crystal	space group	functional	remark	ΔE_f [eV per atom]
hexagonal TaPdGe	P-62m, No. 189	PBEsol	doubtful: it includes the strain energy of another functional's geometry	-0.38
hexagonal EuRh4B	P6/mmm, No. 191	PBE+U	-	-0.32
hexagonal CrVTe4	P-6m2, No. 187	SevenNet-0 (machine-learned potential)	doubtful: it includes the strain energy of another functional's geometry	-0.23
trigonal Ge2SbAlTe5	P3m1, No. 156	LDA	-	-0.17
monoclinic In5GaN6	Cm, No. 8	PET-MAD-S 1.6 (machine-learned potential)	-	-0.19
monoclinic CeYCo4Si4	C2/m, No. 12	LDA	-	-0.88
tetragonal Pb2F2ClBr	P4mm, No. 99	r2SCAN	doubtful: it includes the strain energy of another functional's geometry	-1.97
TiMnO4	Cmmm	revPBE	doubtful: it includes the strain energy of another functional's geometry	-2.13
trigonal ordered CdS0.5Se0.5	P3m1, No. 156	revPBE+D3(BJ)	-	-0.59
SnSTe	P3m1	r2SCAN+rVV10	doubtful: it includes the strain energy of another functional's geometry	-0.26
orthorhombic Nb2IrCo5	Amm2, No. 38	PBEsol	-	-0.29
orthorhombic OsC2	Pmmn, No. 59	r2SCAN	-	0.96